{"compound": "atomic N adsorbed on the clean IrO₂(110) surface", "system": "areal density of adsorbates: 0.83 nm⁻²", "method": "vdW-DF2", "remark": "the same calculation in r2SCAN+rVV10 missed its lab check; the thin slab distorts; at best metastable, as a reacted form is lower in r2SCAN+rVV10; a bond of the surface opens", "adsorption energy (negative if bound) [eV]": -3.77, "adsorption energy (against half a free N2 molecule) [eV]": 1.34}
{"compound": "O2 adsorbed on Ir(100)", "method": "rev-vdW-DF2", "remark": "this method missed its lab check", "adsorption energy (negative if bound) [eV]": -2.00, "formation energy (against H2O(g) and H2(g)) [eV]": 2.85}
{"compound": "AlMe2(OiPr) adsorbed on Ge(100)-(2×1), with one Cl on each dimer atom", "system": "molecularly adsorbed at 0.78 per nm²", "method": "r2SCAN+rVV10", "remark": "not checked against measurements; counts from the monomer, though the vapour can be largely dimers; at best metastable, as a reacted form is lower in r2SCAN+rVV10", "adsorption energy (negative if bound) [eV]": -0.49}
{"compound": "Si₂Cl₆ on a fluorinated bixbyite In₂O₃(111) slab with 3.4 F in bridging sites per nm²", "system": "molecularly adsorbed at 0.56 per nm²", "method": "ωB97M-V//r2SCAN+rVV10", "remark": "not checked against measurements; at best metastable, as a reacted form is lower in r2SCAN+rVV10; a bond of the surface opens", "adsorption energy (negative if bound) [eV]": -1.47}
{"compound": "BuSH adsorbed on bare monoclinic ZrO2(-111)", "system": "molecularly adsorbed at 0.75 per nm²", "method": "ωB97M-V//r2SCAN+rVV10", "remark": "not checked against measurements; at best metastable, as a reacted form is lower in r2SCAN+rVV10", "adsorption energy (negative if bound) [eV]": -1.26}
{"compound": "DMATMS adsorbed on the bare Ru(101̄0) surface", "system": "molecularly adsorbed at 1.09 per nm²", "method": "rev-vdW-DF2", "remark": "the same calculation in r2SCAN+rVV10 missed its lab check; at best metastable, as a reacted form is lower in r2SCAN+rVV10", "adsorption energy (negative if bound) [eV]": -1.61}
{"compound": "SiBr4 adsorbed on bare monoclinic HfO2(-111)", "system": "coverage 0.76 per nm², intact", "method": "rev-vdW-DF2//r2SCAN+rVV10", "remark": "not checked against measurements; at best metastable, as a reacted form is lower in r2SCAN+rVV10; a bond of the surface opens", "adsorption energy (negative if bound) [eV]": -0.99}
{"compound": "HfCp(NMe2)3 adsorbed on hydroxylated β-Ga2O3(010), with 5.8 terminal OH and 5.8 bridging OH per nm²", "system": "coverage 0.73 per nm², intact", "method": "RPBE-D3//r2SCAN+rVV10", "remark": "not checked against measurements; at best metastable, as a reacted form is lower in r2SCAN+rVV10", "adsorption energy (negative if bound) [eV]": -1.13}
{"compound": "N2H4 adsorbed on fluorinated rutile TiO2(110), with 5.2 terminal F and 5.2 bridging F per nm²", "system": "coverage 0.87 per nm², intact", "method": "RPBE-D3//r2SCAN+rVV10", "remark": "not checked against measurements; depends on the slab's thickness; the surface is metastable, as it has a lower form", "adsorption energy (negative if bound) [eV]": -1.00}
{"compound": "pyridine adsorbed on Cu(100), with half a layer of Cl in fourfold hollows (c(2×2))", "system": "molecularly adsorbed at 0.99 per nm²", "method": "vdW-DF2", "remark": "not checked against measurements", "adsorption energy (negative if bound) [eV]": -0.34}
{"compound": "W(NtBu)2(NMe2)2 adsorbed on 4H-SiC(0001), with one H on each top Si atom", "system": "molecularly adsorbed at 0.64 per nm²", "method": "ωB97M-V//r2SCAN+rVV10", "remark": "not checked against measurements", "adsorption energy (negative if bound) [eV]": -0.81}
{"compound": "RuF₅ adsorbed on Al-terminated RuAl(100) precovered with 11.2 F per nm²", "system": "surface cell area 1.07 nm²", "method": "r2SCAN+rVV10//rev-vdW-DF2", "remark": "the same calculation in rev-vdW-DF2 missed its lab check on clean surfaces; the surface itself rearranges; the layer rearranges into a higher form than its reference, and a lower one may exist", "adsorption energy (negative if bound) [eV]": -5.92}
{"compound": "BH₃(ads) on bare cubic-phase TaN(100), distorted", "system": "molecularly adsorbed at 0.65 per nm²", "method": "RPBE", "remark": "the same calculation in r2SCAN+rVV10 missed its lab check; the thin slab distorts; counts from the monomer, though the vapour can be largely dimers; the surface is metastable, as it has a lower form", "adsorption energy (negative if bound) [eV]": -2.11}
{"compound": "Al(CH₃)₂Cl/NiAl(110) adsorption system (Al/Ni-terminated, 3.2 PF₃/nm² preadsorbed)", "system": "surface cell area 0.94 nm²", "method": "r2SCAN+rVV10//rev-vdW-DF2", "remark": "the same calculation in rev-vdW-DF2 missed its lab check on clean surfaces; it may split as it lands", "adsorption energy (negative if bound) [eV]": -1.03, "change in adsorption energy from the clean surface (positive if weaker) [eV]": 0.25}
{"compound": "SiH(CH₃)₃ adsorbed on I-precovered Mo(110) with 5.3 I atoms per nm²", "system": "surface cell area 1.12 nm²", "method": "rev-vdW-DF2", "remark": "this method missed its lab check on clean surfaces", "adsorption energy (negative if bound) [eV]": -0.32}
{"compound": "Co(CO)₃(NO)/CoAl(110) adsorption system (Al/Co-terminated, 4.4 CO/nm² preadsorbed)", "system": "surface cell area 0.91 nm²", "method": "RPBE//rev-vdW-DF2", "remark": "the same calculation in rev-vdW-DF2 missed its lab check on clean surfaces", "adsorption energy (negative if bound) [eV]": -0.53}
{"compound": "CH3CH2I adsorbed on Rh(111) precovered with 3.0 PF3 per nm²", "system": "1.01 nm² cell", "method": "RPBE//rev-vdW-DF2", "remark": "the same calculation in rev-vdW-DF2 missed its lab check on clean surfaces", "adsorption energy (negative if bound) [eV]": -0.17, "change in adsorption energy from the clean surface (positive if weaker) [eV]": 0.15}
{"compound": "SiH4 adsorbed on Si-terminated CoSi2(111) precovered with 2.7 (Cp) per nm²", "system": "1.49 nm² cell", "method": "rev-vdW-DF2", "remark": "this method missed its lab check on clean surfaces; the search may have missed a lower arrangement of the layer", "adsorption energy (negative if bound) [eV]": -0.25}
{"compound": "Ru(EtCp)2 adsorbed on hydroxylated hexagonal La2O3(0001), with 10.0 OH per nm²", "system": "molecularly adsorbed at 0.83 per nm²", "method": "r2SCAN+rVV10", "remark": "not checked against measurements; one of several forms of this termination; the surface is metastable, as it has a lower form", "adsorption energy (negative if bound) [eV]": -1.03}
{"compound": "adsorbed Si₂H₆ on the Si-terminated tetragonal-phase MoSi₂(112) slab with a preadsorbed CO coverage of 9.7 nm⁻²", "system": "surface cell area 1.24 nm²", "method": "rev-vdW-DF2", "remark": "this method missed its lab check on clean surfaces; the surface itself rearranges; the layer has a lower arrangement that the search missed; may include a further rebuilding of the surface", "adsorption energy (negative if bound) [eV]": -0.32, "change in adsorption energy from the clean surface (positive if weaker) [eV]": 0.07}
{"compound": "MoI₃ adsorbed on the Si-terminated Mo₃Si(110) surface precovered with 17.7 Si atoms/nm²", "system": "surface cell area 1.35 nm²", "method": "rev-vdW-DF2", "remark": "this method missed its lab check on clean surfaces; the surface itself rearranges; the search may have missed a lower arrangement of the layer", "adsorption energy (negative if bound) [eV]": -4.99, "change in adsorption energy from the clean surface (positive if weaker) [eV]": 0.33}
{"compound": "adsorbed Ru(CO)₄ on the mixed Ru/Si-terminated (110) surface of CsCl-type RuSi with a precoverage of 5.1 Cl atoms per nm²", "system": "surface cell area 0.97 nm²", "method": "r2SCAN+rVV10//rev-vdW-DF2", "remark": "the same calculation in rev-vdW-DF2 missed its lab check on clean surfaces; the layer rearranges into a higher form than its reference, and a lower one may exist", "adsorption energy (negative if bound) [eV]": -3.38}
{"compound": "Al(N(CH3)2)3 adsorbed on Al-terminated θ-CuAl2(001) precovered with 1.1 iPr-amd per nm²", "system": "1.83 nm² cell, iPr-amd: N,N'-diisopropylacetamidinate", "method": "RPBE//rev-vdW-DF2", "remark": "the same calculation in rev-vdW-DF2 missed its lab check on clean surfaces; the surface itself rearranges", "adsorption energy (negative if bound) [eV]": -0.11, "change in adsorption energy from the clean surface (positive if weaker) [eV]": 0.97}
{"compound": "SiH3Cl adsorbed on Si-terminated NiSi2(111) precovered with 5.2 CH2CHCH2 per nm²", "system": "1.15 nm² cell", "method": "r2SCAN+rVV10//rev-vdW-DF2", "remark": "the same calculation in rev-vdW-DF2 missed its lab check on clean surfaces; the surface itself rearranges; the layer has a lower arrangement that the search missed; the search may have missed a lower arrangement of the layer", "adsorption energy (negative if bound) [eV]": -0.31, "change in adsorption energy from the clean surface (positive if weaker) [eV]": -0.01}
{"compound": "O2 adsorbed on zinc-blende ZnS(110), with one H2S for each top Zn, a third of them split into SH and H", "system": "coverage 0.82 per nm², intact", "method": "HSE06-D3//r2SCAN+rVV10", "remark": "not checked against measurements; at best metastable, as a reacted form is lower in r2SCAN+rVV10", "adsorption energy (negative if bound) [eV]": -0.10}
{"compound": "SiH3Cl adsorbed on Si-terminated IrSi(011) (axes b < a < c) precovered with 4.4 PF3 per nm²", "system": "surface cell area 1.57 nm²", "method": "r2SCAN+rVV10//rev-vdW-DF2", "remark": "the same calculation in rev-vdW-DF2 missed its lab check on clean surfaces", "adsorption energy (negative if bound) [eV]": -0.32}
{"compound": "Hf(NMe2)4 adsorbed on AlN(0001), with OH on three in four of the top Al atoms and H2O on the rest", "system": "coverage 1.00 per nm², intact", "method": "r2SCAN+rVV10", "remark": "not checked against measurements; the slab has an unscreened polarization field; the surface is metastable, as it has a lower form; at best metastable, as a reacted form is lower in r2SCAN+rVV10", "adsorption energy (negative if bound) [eV]": -1.24}
{"compound": "CH₄ on Ni-terminated δ-Ni₂Si(100) (b < a < c setting) with 7.6 CH₃ nm⁻² preadsorbed", "system": "surface cell area 1.05 nm²", "method": "r2SCAN+rVV10//rev-vdW-DF2", "remark": "the same calculation in rev-vdW-DF2 missed its lab check on clean surfaces; the search may have missed a lower arrangement of the layer", "adsorption energy (negative if bound) [eV]": -0.14, "change in adsorption energy from the clean surface (positive if weaker) [eV]": 0.23}
{"compound": "EtOH adsorbed on graphite(0001)", "system": "molecularly adsorbed at 0.77 per nm²", "method": "rev-vdW-DF2//r2SCAN+rVV10", "adsorption energy (negative if bound) [eV]": -0.28}
{"compound": "SiH3CH3 adsorbed on Si-terminated C54-TiSi2(111) precovered with 10.3 Cl per nm²", "system": "1.36 nm² cell", "method": "r2SCAN+rVV10//rev-vdW-DF2", "remark": "the same calculation in rev-vdW-DF2 missed its lab check on clean surfaces; the surface itself rearranges; the layer rearranges into a lower form than its reference; may include a further rebuilding of the surface", "adsorption energy (negative if bound) [eV]": -0.25}
{"compound": "dicobalt hexacarbonyl tert-butylacetylene adsorbed on bare InP(110)", "system": "molecularly adsorbed at 0.68 per nm²", "method": "rev-vdW-DF2//r2SCAN+rVV10", "remark": "the same calculation in r2SCAN+rVV10 missed its lab check", "adsorption energy (negative if bound) [eV]": -0.69}
{"compound": "ZrCp(NMe2)3 adsorbed on Si(111), with one Cl on each top Si atom", "system": "molecularly adsorbed at 0.87 per nm²", "method": "RPBE-D3//r2SCAN+rVV10", "remark": "not checked against measurements; the gap nearly closes, so it's sensitive to the cell and method", "adsorption energy (negative if bound) [eV]": -0.58}